Crystal	Symmetry	System	Method	Remark	Surface formation energy [J/m2]	expt.
cubic SrF2(111) slab	-	-	r²SCAN+U+rVV10	-	0.5	surface energy = 0.42 J/m² (single crystal, (111) face, cleavage)
Y6Mg5Sn(010) slab	Cmmm, no. 65	-	r²SCAN	-	1.0	-
CsLuZnSe3(011) slab	Cmcm, no. 63	-	r²SCAN+rVV10	-	0.5	-
Hf2MoC3(10-12) slab	P-3m1, no. 164	-	r²SCAN	-	1.6	-
RbSbF5	P1	(001) surface	r²SCAN+rVV10	perhaps lowered by a distortion	0.3	-
Ba	Im-3m	(211) surface	r²SCAN	-	0.4	-
Ba3SnN(10-11) slab	P63/mmc, no. 194	-	r²SCAN	-	0.5	-
MnFeP2(110) slab	Pmc21, no. 26	-	r²SCAN	-	1.3	-